DFT results

compound, symmetry, case, theory, remark, result
RbAsOF2, P212121, (100) surface, DFT (r2SCAN), -, surface energy 0.19 J/m^2
V3SbO10, P4/n, -, r2SCAN+rVV10, without LO-TO splitting, highest optical phonon frequency at Γ 968 cm-1
ordered Sn0.5Ge0.5O2, Cmmm, -, hybrid DFT (HSE06), -, ΔHf -1.64 eV per atom
LiGa2SnSb, R3m, -, r2SCAN+rVV10, -, volumetric mass density 5.30 g/cm³; ΔE vs. competing phases 52 meV per atom; cohesive energy (E_coh) 3.01 eV per atom